Q: What does r2SCAN with the coupling to phonons give for SrPtAl2 in No. 63?
A: The Sommerfeld coefficient γ in r2SCAN is 5.69 mJ/(mol K²).

Q: What does r2SCAN+rVV10 give for Rb2PdAs2 in Cmcm?
A: The lowest optical vibration is 47 cm⁻¹ and the highest vibration at Γ, with the longitudinal shift is 289 cm⁻¹.

Task: estimate the HSE06 result for RbKBr2 in No. 225.
Answer: computed least direct gap 5.57 eV

Q: What does vdW-DF3-opt2 give for Ga9As7S2Cl2 in No. 44?
A: The density is 4.47 g/cm³ and the energy above competing phases is 17 meV/atom.

Q: What does r2SCAN give for K2HfB6O12 in No. 148?
A: The volume is 12 Å³/atom.

Task: estimate the r2SCAN result for RbHfF5 in Cmce.
Answer: density 5.71 g/cm³, energy above competing phases -24 meV/atom and cohesive energy 5.50 eV/atom

Task: estimate the r2SCAN+rVV10 result for Mg3BN3 (magnesium boron nitride) in No. 194.
Answer: density 2.43 g/cm³ and cohesive energy 4.80 eV/atom
Experimentally, it has a density of 2.4 g/cm³ (hexagonal, Mg3BN3(I), low-pressure phase, calculated from lattice parameters).

Q: What does r2SCAN give for RbNbS3 in No. 36?
A: The formation energy is -1.3 eV/atom.

Q: What does PBEsol, of the electrons alone, at long wavelengths give for CsAcO2 in No. 160?
A: The refractive index is 2.022 and the birefringence is 0.049.

Task: estimate the PBEsol result for K2Al2Sb2O7 in No. 166.
Answer: computed least direct gap 3.75 eV

Task: estimate the r2SCAN result for Na4Ti5O12 in No. 147.
Answer: density 3.73 g/cm³, energy above competing phases -14 meV/atom and cohesive energy 5.93 eV/atom

Task: estimate the r2SCAN+rVV10 result for Na2Li3Hg2Bi5 in No. 107.
Answer: width of the hyperbolic range of photon energy 0.71 eV, chroma C* 3, lightness L* 87, redness a* 0.00, yellowness b* -3 and least plasma energy over polarisations 1.80 eV

Q: What does r2SCAN+rVV10 give for BaPtSe6 in R-3?
A: The volume is 25 Å³/atom.

Task: estimate the r2SCAN result for La2Cu in No. 12.
Answer: volume 30 Å³/atom

Task: estimate the r2SCAN result for L21 MnFe2P.
Answer: volume 11 Å³/atom

Q: What does r2SCAN give for LiRhH2 in P4/mmm?
A: The formation energy is -0.3 eV/atom.

Task: estimate the r2SCAN result for HgZn2S3 in Cc.
Answer: electronic permittivity 6.39

Task: estimate the r2SCAN+rVV10 result for PtGaO2 in No. 166.
Answer: net magnetic moment 0.0 μB/atom

Task: estimate the r2SCAN result for Sr2NiH6 in No. 139.
Answer: largest atomic moment 1.03 μB, magnetisation 0.00 T and lead of parallel spins over the best other order -163.7 meV per magnetic atom

Q: What does a calculation of effective masses (r2SCAN on HSE06's structure, without spin-orbit coupling) give for YAuO2 in No. 194?
A: The distance from the holes' edge to the other spin's is 0.00 eV.

Task: estimate the r2SCAN result for RaSbO3 in No. 225 (remark: without LO-TO splitting).
Answer: highest zone-center phonon frequency 587 cm-1

Task: estimate the r2SCAN result for NaHoIn6 in P4/mmm.
Answer: density 7.41 g/cm³, energy above competing phases 29 meV/atom and states at Fermi level 0.33 per eV per atom

Q: What does HSE06 give for BiTaO4 (bismuth tantalate) in No. 52?
A: The computed band gap is 4.5 eV.
Experiment gives BiTaO4 (phase not stated) a band gap of 2.7 eV.

Q: What does r2SCAN give for Re2RuB in Cmc21?
A: The density is 16.63 g/cm³, the cohesive energy is 7.09 eV/atom and the states at Fermi level is 0.65 per eV per atom.